First-principles data

crystal & case & method & remark & molecular ΔE$_{ads}$ (negative for binding) [eV] \\
\hline
amorphous SiO$_2$ with 4.1 OH/nm² & bis(ethylcyclopentadienyl)ruthenium adsorbed on a full inhibitor layer of 1,2,4-triazole (bound by triazole + OH* → C2H2N3* + H2O; 3.4 per nm²), 1.45 nm² cell & rev-vdW-DF2//r2SCAN+rVV10 & not checked against measurements; one patch of a glass that a learned potential made; the slab has a lower form & -0.71 \\
amorphous TiO2 with 4.1 OH per nm² & HfCl4 adsorbed, 1.46 nm² cell & optB88-vdW//r2SCAN+rVV10 & not checked against measurements; one patch of a glass that a learned potential made & -1.96 \\
Ru(0001) (clean surface) & NH3 adsorbed on a full inhibitor layer of acetic acid (bound by AcOH → C2H3O2* + ½ H2; 7.6 per nm²), 1.57 nm² cell & optB88-vdW//r2SCAN+rVV10 & r2SCAN+rVV10 missed its lab check on layers' densities and losses; includes a rearrangement of the surface & -0.35 \\
W(110) (clean surface) & HfCl4 adsorbed on a full inhibitor layer of butyltrihydroxysilane (bound by Si(nBu)(OH)3 → SiC4H11O3* + ½ H2; 5.4 per nm²), less one molecule per cell,, 1.48 nm² cell & optB88-vdW//r2SCAN+rVV10 & not checked against measurements; the reference layer relaxed to a lower form & -0.54 \\
clean (100) surface of TiN & tricarbonyl(cycloheptatriene)molybdenum adsorbed on a full inhibitor layer of butanal (bound by butanal → C4H7O* + ½ H2; 5.6 per nm²), less one molecule per cell,, 1.78 nm² cell & rev-vdW-DF2//r2SCAN+rVV10 & not checked against measurements; its electronic state is in doubt & -0.48 \\
Si(100)-(2×1):Cl with one Cl per dimer atom & SiHCl3 adsorbed, 1.18 nm² cell & optB88-vdW//r2SCAN+rVV10 & not checked against measurements & -0.38 \\
bare cubic TaN(100), distorted & methoxo(methyl)bis(methylcyclopentadienyl)hafnium adsorbed, 1.54 nm² cell & RPBE//r2SCAN+rVV10 & not checked against measurements; a structure isn't fully relaxed; its electronic state is in doubt; the ideal slab's distortion is peculiar to this cell & 0.93 \\
bare WC(0001), ending in W & aniline adsorbed, 0.88 nm² cell & rev-vdW-DF2//r2SCAN+rVV10 & not checked against measurements & -3.13 \\